First-principles data

formula & system & method & remark & non-dissociative adsorption energy (negative if bound) [eV] \\
\hline
a-Al$_2$O$_3$ slab with 7.2 surface OH per nm² & MoO2Cl2 adsorbed on a full inhibitor layer of (diethylamino)trimethylsilane (bound by SiMe3(NEt2) + H* → SiC3H9* + C4H11N; 2.7 per nm²), less one molecule per cell,, 1.11 nm² cell & r²SCAN+rVV10 & not checked against measurements; one patch of a glass that a learned potential made; the slab has a lower form & -1.25 \\
hydroxylated monoclinic ZrO2(-111), with 4.5 bridging OH per nm² & tetrakis(dimethylamido)hafnium adsorbed on a full inhibitor layer of ethanol (bound by EtOH + OH* → C2H5O* + H2O; 4.5 per nm²), 1.33 nm² cell & r²SCAN+rVV10 & not checked against measurements & -0.65 \\
Ru (0001), bare & bis(ethylcyclopentadienyl)ruthenium adsorbed on a full inhibitor layer of methanethiol (bound by MeSH → CH3S* + ½ H2; 6.3 per nm²), 1.57 nm² cell & rev-vdW-DF2//r²SCAN+rVV10 & not checked against measurements & -0.48 \\
clean (100) surface of TiN & bis(ethylbenzene)molybdenum adsorbed on a full inhibitor layer of acetic acid (bound by AcOH → C2H3O2* + ½ H2; 5.6 per nm²), 1.78 nm² cell & rev-vdW-DF2//r²SCAN+rVV10 & not checked against measurements & -0.40 \\
NH$_2$/NH-terminated amorphous Si$_3$N$_4$ (4.3 NH$_2$/nm², 4.3 NH/nm²) & (benzene)(1,3-cyclohexadiene)ruthenium adsorbed on a full inhibitor layer of acetic acid (bound by AcOH + NH2* → C2H3O2* + NH3; 4.3 per nm²), 1.16 nm² cell & r²SCAN+rVV10 & not checked against measurements; one patch of a glass that a learned potential made; the slab has a lower form & -0.81 \\
methylated amorphous SiO$_2$ with 2.8 × 10¹⁴ Si-CH$_3$/cm² and 1.4 × 10¹⁴ OH/cm² (SiOCH model) & dicarbonyl(cyclopentadienyl)cobalt adsorbed, 1.45 nm² cell & HSE06-D3(BJ)//r²SCAN+rVV10 & not checked against measurements; one patch of a glass that a learned potential made; the slab may have a lower form & -0.82 \\
a-HfO$_2$ slab with 6.7 surface OH per nm² & HfCl4 adsorbed on a full inhibitor layer of butanethiol (bound by BuSH + OH* → C4H9S* + H2O; 3.3 per nm²), 1.19 nm² cell & r²SCAN+rVV10 & not checked against measurements; includes a rearrangement of the surface; one patch of a glass that a learned potential made & -1.50 \\
bare W(110) & tetrakis(dimethylamido)hafnium adsorbed on a full inhibitor layer of isopropanol (bound by iPrOH → C3H7O* + ½ H2; 4.0 per nm²), less one molecule per cell,, 1.48 nm² cell & optB88-vdW//r²SCAN+rVV10 & not checked against measurements & -0.87 \\
bare Pt(111) & tetrakis(dimethylamido)hafnium adsorbed on a full inhibitor layer of acetylacetone (enol) (bound by Hacac → C5H7O2* + ½ H2; 2.4 per nm²), 1.67 nm² cell & optB88-vdW//r²SCAN+rVV10 & not checked against measurements & -1.03 \\
Mo (110), bare & bis(tert-butylimido)bis(dimethylamido)molybdenum adsorbed on a full inhibitor layer of butanethiol (bound by BuSH → C4H9S* + ½ H2; 5.9 per nm²), 1.54 nm² cell & optB88-vdW//r²SCAN+rVV10 & not checked against measurements & -0.91 \\
model ruthenium native oxide, disordered RuO$_2$ on Ru(0001), OH density 3.8 per nm² & tetrakis(dimethylamido)hafnium adsorbed on a full inhibitor layer of acetic acid (bound by AcOH + OH* → C2H3O2* + H2O; 3.8 per nm²), 1.57 nm² cell & rev-vdW-DF2//r²SCAN+rVV10 & not checked against measurements; its electronic state is in doubt; one patch of a glass that a learned potential made & -1.00 \\
Cu (111), bare & TaCl5 adsorbed, 0.88 nm² cell & optB88-vdW//r²SCAN+rVV10 & not checked against measurements & -1.00 \\
Co (0001), bare & tricarbonyl(trimethylenemethane)ruthenium adsorbed on a full inhibitor layer of (dimethylamino)trimethylsilane (bound by SiMe3(NMe2) → SiC5H14N* + ½ H2; 2.0 per nm²), 1.47 nm² cell & r²SCAN+rVV10 & not checked against measurements; it binds more strongly between the inhibitors & -0.69 \\